## Mn2CoS5O [Cm]
r2SCAN+rVV10 results
net spin moment: 0.59 Bohr magnetons per atom

## Cs4PtO4(010) slab [C2/m], film 9.9 angstroms in thickness
HSE06 hybrid DFT results
valence band maximum below the vacuum level: 4.07 eV

## KMnCl3 (potassium manganese trichloride) [I4/mcm], O substitutional on Cl (2-fold site), 1 of 24 replaced
r2SCAN+rVV10 results
substitution energy E_sub: 1.16 eV

## LiVF4(100) slab [Cmmm], film 9.6 angstroms in thickness
WC results
density of electronic states g(E) within roughly 0.2 eV on either side of the Fermi level: 0.678 states/eV per atom
spin polarization near the Fermi level: 100 %
largest local magnetic moment (spin contribution): 2.089 μ_B

## Hf4Se5Te3 [Pm], neutral Hf-site vacancy (next to 3 Se and 3 Te), cell size N_atoms = 24
r2SCAN+D3(BJ) results
average displacement of first-nearest-neighbor atoms away from the defect site: -0.085 Å
largest atomic shift in the host crystal: 0.442 Å

## Ir2Co2NiAl5, (110) film, approximately 8 Å in thickness, {101}-oriented with respect to the parent tetragonal axes
vdW-DF3-opt2 results
electron work function: 4.66 eV

## Ca2Ni2Zn [Immm]
r2SCAN+rVV10 results
mean atomic volume: 18.7 Å3/atom

## NbVMo2B4(010) slab [Amm2], film 4.7 angstroms in thickness
HSE06 hybrid DFT results
calculated energy gap: 0.00 eV

## In2GaP3 [Pmm2], Sb substitutional on P (site 4 of 4), 1 of 12 replaced
MACE-MPA-0 (machine-learned potential) results
substitution energy E_sub: 0.67 eV

## YGaN2(11-20) slab [P3m1], film 7.0 angstroms in thickness
HSE06 hybrid DFT results
calculated energy gap: 2.40 eV

## GaAl3P2As2 [P3m1], (11-20) surface, 5.9 Å film
HSE06 hybrid DFT results
calculated Eg^dir: 1.784 eV

## TaRh2(001) slab [Pnma], film 16.5 angstroms in thickness
PET-OMAD-S (machine-learned potential) results
γ_surf: 2.47 J m-2

## CuAlGe(110) slab [F-43m], film 8.1 angstroms in thickness
r2SCAN meta-GGA results
density of electronic states g(E) within roughly 0.2 eV on either side of the Fermi level: 0.253 states/eV per atom

## Na4AgI5(11-20) slab [R-3m], film 4.5 angstroms in thickness
HSE06 hybrid DFT results
average nearest-neighbour interatomic distance: 2.967 Å
film thickness (nucleus to nucleus): 2.838 Å
minimum nearest-neighbour distance: 2.858 Å

## YCuAl2 [C2/m], neutral Al-site vacancy, cell size N_atoms = 36
HSE06 hybrid DFT results
density of electronic states g(E) within roughly 0.4 eV on either side of the Fermi level: 0.418 states/eV per atom

## Cd3Al2GaAs3Se3 [Cm]
HSE06 hybrid DFT results
mh* (harmonic average over directions): 0.223 m_0
mixing energy relative to CdAlAsSe and CdGaAsSe in the R3m structure: 0.947 meV per atom